{"compound": "an O vacancy in amorphous In-Sn oxide (In:Sn = 9:1)", "system": "20 sampled sites that can trap electrons, Fermi level at the conduction band minimum", "method": "r²SCAN", "remark": "a learned potential made the glass; not checked against measurements", "proportion of sites with equilibrium charge state +2 [%]": 100}
{"compound": "Al(CH3)2 on RuAl(100) with Al termination and an O precoverage of 16.7 per nm²", "system": "1.07 nm² cell", "method": "rev-vdW-DF2", "remark": "this method missed its lab check on clean surfaces; the surface itself rearranges; the layer rearranges into a lower form than its reference; an adsorbed state may be short-lived; it binds differently on the clean surface", "adsorption energy relative to that on the clean surface (positive = destabilized) [eV]": -2.58}
{"compound": "amorphous In-Zn-O with In:Zn = 5:1", "system": "O atom (bonded to 3 In and 1 Zn at 2.09 to 2.16 Å), defect-free, quenched sample 4", "method": "r2SCAN with semicore states", "remark": "such values missed their lab check; a learned potential made the glass", "NQCC C_Q for ¹⁷O [MHz]": -3.02}
{"compound": "pristine Co(0001)", "system": "ordered monolayer of the sulfonic acid C10H5F17O3S (R-SO3H → RSO3* + ½ H2, R = 1H,1H,2H,2H-perfluorodecyl), 3.17 molecules per nm², 1 per cell", "method": "optB88-vdW on rev-vdW-DF2 geometries", "remark": "not checked against measurements; uncertain by about 0.2 μB", "change in spin moment of the ferromagnetic slab upon adsorption [μB per molecule]": -0.1}
{"compound": "gaseous Mo((CH3)3CN)2(SiH2Cl)Cl", "method": "ωB97X-D3(BJ)", "dipole moment μ [D]": 5.05}
{"compound": "rearranged form of amorphous InGaZnO4 with OH, then modified (added HCl: 6.9 per nm²)", "system": "recoil ejection of ZnCl2 from the surface, kick along the outward normal to the group ZnCl2 as a whole, which has 2 Zn-Cl bonds to the surface and whose Zn lies 2.13 Å below the highest atom, 1.16 nm² cell at 0 K", "method": "r2SCAN+rVV10 on r2SCAN geometries", "remark": "not checked against measurements; a learned potential made the glass", "unrelaxed removal energy of neutral ZnCl2 (all atoms fixed) [eV]": 3.46}
{"compound": "amorphous In-Ga-Zn oxide (In:Ga:Zn = 2:3:1)", "system": "In atom (bonded to 5 O; 3.17 Å from the defect) at interstitial H (charge +1; as a hydroxyl; nearest metals Ga at 2.5 Å, In at 2.7 Å, In at 2.9 Å, Zn at 3.1 Å and Ga at 3.1 Å)", "method": "HSE06 on r2SCAN geometries", "remark": "such values missed their lab check, which had only other elements; a learned potential made the glass", "quadrupole coupling constant C_Q of ¹¹⁵In [MHz]": 195}
{"compound": "gas-phase dissociative ionization e⁻ + Ti(CH2tBu)Cl3 → TiCl3 + CH2tBu⁺ (rearranged) + 2 e⁻", "method": "PBE0-D3(BJ)//ωB97X-D3(BJ)", "remark": "not checked against measurements", "thermochemical threshold at 0 K [eV]": 8.50}
{"compound": "post-reaction complex for the gas-phase ligand metathesis AlF3 + BBr3 → AlBrF2 + BBr2F", "system": "singlet", "method": "ωB97X-D3(BJ)", "Al–F distance (bond broken in the reaction) [angstrom]": 3.58, "Al–F Mayer BO (bond cleaved in the reaction)": 0.00, "B–Br distance (bond broken in the reaction) [angstrom]": 4.32, "B–Br Mayer BO (bond cleaved in the reaction)": 0.00, "d(Al–Br) for the bond formed by the reaction [angstrom]": 2.22, "Al–Br Mayer BO (bond made in the reaction)": 1.25}
{"compound": "polar orthorhombic HfO2 (space group 29) with cation-site Er at 6.25% and compensating O vacancies on 1.56% of the O sublattice", "system": "clamped to the polar phase's (111) plane at -2% biaxial strain, in its own lowest orientation, one quasi-random Hf30Er2O63 cell", "method": "PBEsol", "remark": "not checked against measurements; 4f levels left out", "calculated energy band gap (counting any defect levels) [eV]": 3.4}
{"compound": "gas-phase proton-transfer reaction Mo(CH3O)Cl4 + CH3OH → Mo(CH3O)2Cl3 + HCl", "method": "transition-state theory with Eckart tunneling on PBE0-D3(BJ)//ωB97X-D3(BJ)", "remark": "the same calculation in ωB97M-V missed its lab check on rates; overstated, as the saddle lies below the reactants", "log10 rate constant (cm3 molecule-1 s-1, 100 °C, high-P limit)": -13.5, "log10 rate constant (cm3 molecule-1 s-1, 200 °C, high-P limit)": -13.8, "log10 rate constant (cm3 molecule-1 s-1, 300 °C, high-P limit)": -14.0, "log10 rate constant (cm3 molecule-1 s-1, 400 °C, high-P limit)": -14.1}
{"compound": "gaseous Al(OH2)", "system": "name: aquaaluminium", "method": "binary-encounter-Bethe (BEB) theory on G0W0 levels//ωB97X-D3(BJ)", "remark": "not checked against measurements; a structure keeps a stray imaginary mode", "8 eV total electron ionisation (EI) cross-section [Å²]": 1.89, "10 eV total electron ionisation (EI) cross-section [Å²]": 3.03, "12 eV total electron ionisation (EI) cross-section [Å²]": 4.16, "15 eV total electron ionisation (EI) cross-section [Å²]": 5.36, "20 eV total electron ionisation (EI) cross-section [Å²]": 6.66, "30 eV total electron ionisation (EI) cross-section [Å²]": 7.87}
{"compound": "reaction Ru(C2H5)Cp(CO)2* → Ru(C2H4)Cp(CO)2* + H* on C2H5-precovered Ru(0001) (3.1 nm⁻²)", "system": "1.59 nm² cell", "method": "harmonic transition-state theory on rev-vdW-DF2", "remark": "this method missed its lab check on clean surfaces' barriers; the barrier may be too high, as the path starts above the reactants' lowest state; any barrier to entering the layer is left out; may be too fast, as any rise to the separated fragments isn't counted", "common logarithm of the reaction probability per surface collision from the gas phase at 300 °C, layer blocking not included": 0.0}
{"compound": "bare Pt(111)", "system": "ordered monolayer of the phosphonic acid C11H26NO3P (R-PO(OH)2 → RPO3H* + ½ H2, R = 11-aminoundecyl), 5 molecules per nm², 1 per cell", "method": "rev-vdW-DF2", "remark": "not checked against measurements", "substrate workfunction (WF) before SAM deposition [eV]": 5.98}
{"compound": "fluorinated bixbyite-type In2O3(111) with 3.4 F atoms/nm² in bridge sites", "system": "F atom (in C5HF6O2; bonded to C; one of 6 alike) of reacted hexafluoroacetylacetone (enol) (split into C5HF6O2 (on In) and H (on O)), coverage 0.56 per nm²", "method": "r2SCAN ΔSCF on r2SCAN+rVV10 geometries", "remark": "not checked against measurements; other products may be lower", "F 1s binding energy shift with respect to F bonded to C in Hhfac vapor, average of 6 like atoms [eV]": -0.88, "initial-state part of the F 1s shift (relative to F bonded to C in gaseous Hhfac, a mean over 6 such atoms) [eV]": 0.09, "final-state (screening) part of the F 1s shift (relative to F bonded to C in gaseous Hhfac, a mean over 6 such atoms) [eV]": -0.97}
{"compound": "amorphous Ga-Zn-O with Ga:Zn = 5:1", "system": "O atom (bonded to 3 Ga; 3.03 Å from the defect) at an O vacancy (charge 0; the missing O was bonded to 3 Ga; nearest metals Ga at 1.5 Å, Ga at 1.6 Å, Ga at 2.2 Å, Ga at 3.1 Å and Zn at 3.5 Å)", "method": "r²SCAN", "remark": "such values missed their lab check; a learned potential made the glass", "NQCC C_Q for ¹⁷O [MHz]": 4.98, "quadrupolar asymmetry parameter ηQ": 0.14}
{"compound": "pristine W(110)", "system": "W atom (in Cl4W; bonded to 4 Cl, and to 4 W of the surface) of reacted WCl6 (split into Cl4W (on W) and 2 × Cl (on W)), coverage 0.88 per nm²", "method": "r2SCAN ΔSCF on r2SCAN+rVV10 geometries", "remark": "not checked against measurements; other products may be lower; less sure for a transition metal in a compound", "EB(W 4f7/2) + Φ(adsorbate-free surface) − EB(W 4f7/2 of W bonded to 6 Cl in gas-phase WCl6) [eV]": -6.61, "initial-state W 4f7/2 binding energy shift (vs. W bound to 6 Cl in gaseous WCl6, work function of the adsorbate-free surface added) [eV]": -3.57, "final-state (FS) term of the W 4f7/2 CLS (ref. W bound to 6 Cl in WCl6 gas, adsorbate-free surface WF added) [eV]": -3.04}
{"compound": "SiH2I on the Si-terminated CoSi2(111) surface bearing 1.3 N,N′-diisopropylacetamidinate ligands per nm²", "system": "1.49 nm² cell, iPr-amd: N,N'-diisopropylacetamidinate", "method": "rev-vdW-DF2", "remark": "this method missed its lab check on clean surfaces; the clean surface's cell may differ in width", "adsorption energy relative to that on the clean surface (positive = destabilized) [eV]": 0.03}
{"compound": "θ-TaN(0001) terminated by a full layer of NH at the sites of the next N layer", "system": "reaction N-H* + MoO2Cl2 → N-MoO2Cl* + HCl (first ligand exchange), 0.89 nm² cell", "method": "transition-state theory on RPBE//r2SCAN+rVV10", "remark": "r2SCAN+rVV10 missed its lab check on barriers; a higher saddle may lie on the way; a lower path may exist; its electronic state is in doubt", "log10(rate/s⁻¹) per free site from the gas at 1 Torr, 100 °C": -22.4, "log10(rate/s⁻¹) per free site from the gas at 1 Torr, 200 °C": -17.7, "log10(rate/s⁻¹) per free site from the gas at 1 Torr, 300 °C": -14.5, "log10(rate/s⁻¹) per free site from the gas at 1 Torr, 400 °C": -12.3}
{"compound": "monoclinic hafnium oxide", "system": "Sn-Lu pair (Sn_Hf–Lu_Hf), charge +1, spin 1, about C1 symmetry, nucleus: O with 3 Hf at 2.03 to 2.16 Å, 2.79 Å from the atom with the most spin", "method": "HSE06", "¹⁷O principal hyperfine coupling constant (smallest in magnitude) [MHz]": 0.46, "principal component of A(¹⁷O) with the second-largest magnitude [MHz]": 0.62, "¹⁷O principal hyperfine coupling constant (largest in magnitude) [MHz]": -12.2, "core spin-polarisation contribution to A_iso(¹⁷O) [MHz]": 3.55}
{"compound": "gas-phase reaction of Ir(hfac)(CO) with HI to give IrH(hfac)I(CO)", "system": "hfac: hexafluoroacetylacetonate", "method": "ωB97M-V//ωB97X-D3(BJ)", "remark": "this method missed its lab check on transition metals' reaction enthalpies", "enthalpy change from reactants to products at 298 K [kJ/mol]": -232.0, "reaction Gibbs energy ΔrG at 100 °C and 1 bar [kJ/mol]": -176.0, "reaction Gibbs energy ΔrG at 200 °C and 1 bar [kJ/mol]": -160.3, "reaction Gibbs energy ΔrG at 300 °C and 1 bar [kJ/mol]": -144.7, "reaction Gibbs energy ΔrG at 400 °C and 1 bar [kJ/mol]": -129.2}
{"compound": "gaseous Hf(SiMe3)(OMe)3", "system": "name: trimethoxo(trimethylsilyl)hafnium", "method": "binary-encounter-Bethe (BEB) theory on G0W0 levels//ωB97X-D3(BJ)", "remark": "not checked against measurements", "kiz (Maxwellian, Te = 2 eV) [m³/s]": 1.3e-15, "kiz (Maxwellian, Te = 3 eV) [m³/s]": 8.6e-15, "kiz (Maxwellian, Te = 5 eV) [m³/s]": 5e-14, "kiz (Maxwellian, Te = 10 eV) [m³/s]": 2.5e-13}
{"compound": "cubic yttrium oxide", "space_group": "Ia-3", "system": "Cu at the Y position, on the Y site with 6 O neighbours at a mean 2.28 Å, net spin 1 μB at charge +1 and 2 μB at charge 0, in a metastable form at charge 0", "method": "DD-r2SCAN", "remark": "such values missed their lab check", "vertical optical emission energy, conduction band to defect, charge +1 before capture [eV]": 3.98, "vertical photoionisation energy for electron release from charge state 0 [eV]": 6.49}
{"compound": "amorphous In-Zn-O with In:Zn = 1:2", "system": "O atom (bonded to 2 In and 2 Zn; 2.94 Å from the defect) at interstitial H (charge -1; as a hydroxyl; nearest metals Zn at 2.5 Å, Zn at 2.5 Å, In at 2.7 Å, In at 2.9 Å and Zn at 3.0 Å)", "method": "r²SCAN", "remark": "such values missed their lab check; a learned potential made the glass; it may ionize in a larger cell; metals trap two of the electrons, and in HSE06 such forms are almost never as stable as charge +1; includes a lasting rearrangement of the glass", "NQCC C_Q for ¹⁷O [MHz]": -3.35, "quadrupolar asymmetry parameter ηQ": 0.56}
{"compound": "α-cristobalite SiO2(101) with 2.4 OSiMe3 and 2.4 OH per nm²", "system": "O atom (in a molecule with no bond to the surface; bonded to C and Hf) of intact adsorbed Hf(MeCp)2Me(OMe), coverage 0.61 per nm²", "method": "HSE06 ΔSCF on r2SCAN+rVV10 geometries", "remark": "its lab check passed, but had no case like this; one of several forms of this termination", "O 1s core ionization energy (relative to the vacuum level of the surface with no adsorbate, calibrated using one experimental peak) [eV]": 535.38, "O 1s BE shift from the substrate signal [eV]": -1.85}
{"compound": "gas-phase insertion Pt(CH3)3Cp + SiF2 → Pt(SiF2CH3)(CH3)2Cp", "method": "PW6B95-D3(BJ)//ωB97X-D3(BJ)", "remark": "the same calculation in ωB97M-V missed its lab check on transition metals' reaction enthalpies", "enthalpy change from reactants to products at 298 K [kJ/mol]": -284.1}
{"compound": "amorphous Ga-Zn-O with Ga:Zn = 1:5", "system": "O vacancy with one H 3.4 Å away (charge 0; as H on metal; the missing O was bonded to 1 Ga and 3 Zn; the metals nearest to the vacant site are Ga at 1.6 Å, Zn at 1.9 Å, Zn at 2.4 Å, Zn at 2.5 Å and Zn at 3.3 Å)", "method": "HSE06 on r2SCAN geometries", "remark": "not checked against measurements; a learned potential made the glass; the structure isn't a minimum in HSE06; this form is never the stable one in HSE06", "second-moment width √M2 of the full In, Ga and H ESR hyperfine envelope [mT]": 51.9, "standard deviation σ of the entire In, Ga and H hyperfine pattern in ESR after removing the nucleus with the largest contribution [mT]": 0.2, "spin delocalization (participation ratio, fraction of the ~150-atom cell)": 0.046}
{"compound": "amorphous 1:3:2 indium-gallium-zinc oxide", "system": "In atom (with a share of the trapped electrons; neighbours O at 2.09, 2.18, 2.38 and 2.40 Å; nearest metal Zn at 2.88 Å; 1.54 Å from the defect) at an O vacancy (charge 0; the missing O was bonded to 1 In, 1 Ga and 2 Zn; nearest metals In at 1.5 Å, Zn at 1.8 Å, Ga at 2.0 Å, Zn at 2.5 Å and Ga at 3.6 Å)", "method": "r2SCAN ΔSCF", "remark": "not checked against measurements; a learned potential made the glass", "In 3d XPS binding energy shift vs. the mean over In atoms in the defect-free film [eV]": -0.67}
{"compound": "As vacancy near the heterointerface of In0.5Al0.5As grown pseudomorphically on In0.5Ga0.5As(001)", "system": "6.6 Å into the In0.5Ga0.5As from interface 1, at a site bonded to 2 Ga + 2 In", "method": "r²SCAN", "remark": "one site in one model; shallow levels aren't counted", "charge state stable throughout the band gap of In0.5Ga0.5As [e]": 1}
{"compound": "α-Ga2O3 (R-3c) with Nb on 6.25% of the Ga sites (2.6×10²¹ cm⁻³)", "system": "periodic array of neutral dopants, at the undoped r2SCAN lattice, no spin-orbit coupling", "method": "HSE06 on r2SCAN geometries", "remark": "not checked against measurements", "band centre of the lowest spin-minority Nb d band within the conduction band, measured from the valence band maximum [eV]": 7.09, "lower edge of the lowest minority-spin Nb d band in the conduction band relative to the VBM [eV]": 7.01, "top of the lowest spin-minority Nb d-derived band in the CB, measured from the VBM [eV]": 7.16, "filling of the lowest minority-spin Nb d level in the conduction band [%]": 0.0, "PDOS weight on Nb of the lowest minority-spin Nb-d conduction-band level [%]": 77}
{"compound": "single Fe adatom at an A step (with a square microfacet) of Ni(111)", "method": "transition-state theory on RPBE", "remark": "the same calculation in r2SCAN+rVV10 missed its lab check on barriers; only a scale, as the barrier is under 3 kT", "rate constant k(100 °C) per path for terrace hops [s⁻¹]": 1.7e+11, "rate constant k(250 °C) per path for terrace hops [s⁻¹]": 3.7e+11, "rate constant k(400 °C) per path for terrace hops [s⁻¹]": 5.6e+11}
{"compound": "bare 4H-SiC(11-20)", "system": "C atom (bonded to 3 H and O) of intact adsorbed MeOH, coverage 0.93 per nm²", "method": "r2SCAN ΔSCF on r2SCAN+rVV10 geometries", "remark": "at best metastable, as a reacted form is lower; less sure, as electrons probably drifted into a level that the hole pulls down", "C 1s core ionization energy (relative to the vacuum level of the surface with no adsorbate, calibrated using one experimental peak) [eV]": 292.20, "C 1s BE shift from the substrate signal [eV]": 4.39, "final-state term of ΔEB(C 1s) relative to the substrate peak [eV]": 1.90}